Simulation summary

## Al$_3$In$_3$Ga$_2$P$_2$As$_6$ (No. 8)
DFT-HSE06 results
theoretical E$_g$: 1.38 eV

## vanadium aluminum carbide, (11-20)-oriented slab, thickness t ≈ 7 Å (ordered-cell indices)
HISS results
theoretical E$_g$: 0.00 eV

## HfZr$_2$TiS$_8$ (No. 21)
CAM-B3LYP results
theoretical E$_g$: 3.47 eV

## Ag$_2$Ga$_3$Sn$_3$ (No. 21)
HSEsol results
remark: doubtful: it relaxed to a cell whose proportions differ from the given one's by over 8%
theoretical E$_g$: 0.00 eV

## FeAsSe (No. 14), (010)-oriented surface, 8.7 Å thick film
DFT-HSE06 results
theoretical E$_g$: 0.27 eV
observed: bulk FeAsSe (arsenopyrite type, P21/c): band gap 0.6 eV (ceramic, thermal gap, from resistivity at 600-900 K, resistivity vs temperature)

## MgZn$_2$N$_2$ (No. 164), (11-20)-oriented surface, 6.6 Å thick film
HISS results
theoretical E$_g$: 2.31 eV

## TaOI$_2$ (No. 12)
r2SCAN+D3(BJ) results
theoretical E$_g$: 1.12 eV

## baddeleyite-type TaNO
HSEsol results
theoretical E$_g$: 3.03 eV
observed: band gap 2.4 eV (powder, metal-loaded photocatalyst)